DFT results

r2SCAN gives hexagonal samarium(III) hydride in P-3c1 an elastic constant (C11) of 181 GPa, an elastic constant (C12) of 51.9 GPa, an elastic constant (C13) of 17.1 GPa, an elastic constant (C33) of 164 GPa, an elastic constant (C44) of 34.5 GPa and an elastic constant (C14) of -1.2 GPa.